crystal & symmetry & case & method & remark & result \\
\hline
vanadium disilicide (VSi2) & P6222, #180 & C_{i} migration, at the highest saddle for diffusion in three dimensions, C next to 2 Si and 2 V & r2SCAN & - & shortest C-Si distance 1.81 Å; shortest C-V distance 1.82 Å; distance of C from the nearest ideal Si site 1.49 Å; length of C's hop 1.43 Å \\
indium gallium zinc oxide (ZnInGaO4) & R3m, #160 & substitutional hafnium impurity at the zinc site (Hf_{Zn}), ordered model, charge +2, no free-carrier scattering, 1e20 defects/cm³ & PBEsol (partly with r²SCAN force constants) + T-matrix and Boltzmann transport & the same calculation in r2SCAN missed its lab check on dopants that give free carriers; the defect's scattering is probably a little low; the real, disordered material conducts heat much less well & lattice thermal conductivity at 300 K (along c) 14.2 W/(m K) \\
Si3H8* → SiH3SiHSiH3* + H* on Si-terminated C54-TiSi2(111) with 5.9 I/nm² preadsorbed & - & 1.36 nm² cell & optB88-vdW//rev-vdW-DF2 & the same calculation in rev-vdW-DF2 missed its lab check on clean surfaces' barriers; the surface itself rearranges; the layer rearranges into a higher form than its reference, and a lower one may exist; the layer has a lower arrangement that the search missed & reverse activation barrier from the separately adsorbed products 0.98 eV \\
tetragonal (P42/nmc) HfO2 with Sc on 12.5% of the cation sites and W on 6.25% of the cation sites & - & stress-free, one quasi-random Hf26Sc4W2O64 cell & LDA & not checked against measurements; the tetragonal cell is distorted, and is tetragonal only on average & shortest edge of the pseudocubic cell 5.002 Å; middle edge of the pseudocubic cell 5.026 Å; longest edge of the pseudocubic cell 5.100 Å \\